With r2SCAN+rVV10, we obtain for orthorhombic MnAgRb<sub>2</sub>S<sub>4</sub> (No. 70) a mean Bader atomic volume of rubidium of 28.8 Å3, a mean Bader atomic volume of silver of 21.0 Å3, a mean Bader atomic volume of manganese of 10.2 Å3 and a mean Bader atomic volume of sulfur of 31.5 Å3.
Calculations on tetragonal Ru<sub>3</sub>MoV<sub>2</sub> (No. 123) with DFT (r2SCAN) yield a mean Bader atomic volume of vanadium of 8.8 Å3, a mean Bader atomic volume of molybdenum of 14.8 Å3 and a mean Bader atomic volume of ruthenium of 16.8 Å3.
Calculations on tetragonal SnPbTe<sub>2</sub> (No. 123) with r2SCAN+rVV10 yield a mean Bader atomic volume of lead of 27.0 Å3, a mean Bader atomic volume of tin of 26.7 Å3 and a mean Bader atomic volume of tellurium of 39.2 Å3.
With DFT (r2SCAN), we obtain for orthorhombic Sn<sub>2</sub>RuMg<sub>8</sub> (No. 71) a mean Bader atomic volume of magnesium of 7.9 Å3, a mean Bader atomic volume of ruthenium of 64.5 Å3 and a mean Bader atomic volume of tin of 53.1 Å3.
With DFT (r2SCAN), we obtain for tetragonal Pd<sub>7</sub>MnSb<sub>2</sub> (No. 139) a mean Bader atomic volume of manganese of 11.2 Å3, a mean Bader atomic volume of palladium of 17.9 Å3 and a mean Bader atomic volume of antimony of 19.0 Å3.
With DFT (r2SCAN), we obtain for trigonal ordered Mg<sub>0.8</sub>Cd<sub>0.2</sub>S (No. 156) a mean Bader atomic volume of magnesium of 6.4 Å3, a mean Bader atomic volume of cadmium of 20.1 Å3 and a mean Bader atomic volume of sulfur of 37.3 Å3.
With DFT (r2SCAN), we obtain for BaZnPb (P63/mmc) a mean Bader atomic volume of barium of 30.6 Å3, a mean Bader atomic volume of zinc of 25.1 Å3 and a mean Bader atomic volume of lead of 43.4 Å3.
Calculations on orthorhombic Pu<sub>2</sub>YF<sub>11</sub> (No. 72) with r2SCAN+U yield a mean Bader atomic volume of yttrium of 11.9 Å3, a mean Bader atomic volume of plutonium of 15.8 Å3 and a mean Bader atomic volume of fluorine of 15.4 Å3.
Calculations on monoclinic PbGe<sub>4</sub>O<sub>9</sub> (No. 5) with DFT (r2SCAN) yield a mean Bader atomic volume of lead of 23.0 Å3, a mean Bader atomic volume of germanium of 7.1 Å3 and a mean Bader atomic volume of oxygen of 14.1 Å3.
With DFT (r2SCAN), we obtain for tetragonal Pt<sub>4</sub>PdRh<sub>3</sub> (No. 139) a mean Bader atomic volume of rhodium of 13.6 Å3, a mean Bader atomic volume of palladium of 13.7 Å3 and a mean Bader atomic volume of platinum of 15.8 Å3.
Calculations on triclinic C<sub>10</sub>H<sub>9</sub>N<sub>3</sub>O<sub>4</sub> (No. 2) with r2SCAN+rVV10 yield a mean Bader atomic volume of carbon of 9.9 Å3, a mean Bader atomic volume of hydrogen of 4.7 Å3, a mean Bader atomic volume of oxygen of 15.6 Å3 and a mean Bader atomic volume of nitrogen of 10.9 Å3.
With DFT (r2SCAN), we obtain for rhombohedral Au<sub>2</sub>RhBa<sub>6</sub>S (No. 146) a mean Bader atomic volume of barium of 37.2 Å3, a mean Bader atomic volume of rhodium of 44.9 Å3, a mean Bader atomic volume of gold of 52.8 Å3 and a mean Bader atomic volume of sulfur of 38.6 Å3.